DFT results

The recoil ejection of Cl from the surface of clean Mo(110) surface after addition of 10.7 Cl/nm² (outermost Cl coordinated to 1 Mo of the surface, one run after a 3.488 eV kick straight out along the normal, lateral cell area 0.84 nm², 0 K) was studied in r2SCAN molecular dynamics, where its largest force drawing Cl back toward the surface equals 1.59 eV/Å, its Cl height change z − z0 at the peak restoring force equals 0.58 Å, its outgoing angle θ_out measured from the normal as the Cl gets clear of the surface equals 0 °, its parallel kinetic energy E∥ of Cl on clearing the surface equals 0.00 eV, its kinetic energy of the substrate when Cl clears the surface equals 0.18 eV and its largest slab-atom displacement at the moment the ejected Cl comes clear equals 0.30 Å.